| Compound | Space group | Case | Theory | Lattice thermal conductivity within one 100 nm grain (a) [W/(m K)] | Lattice thermal conductivity within one 100 nm grain (b) [W/(m K)] | Lattice thermal conductivity within one 100 nm grain (c) [W/(m K)] |
|---|---|---|---|---|---|---|
| Ca2O6SbY | R-3, No. 148 | T/K = 300 | r2SCAN | 3.3 | 3.3 | 2.5 |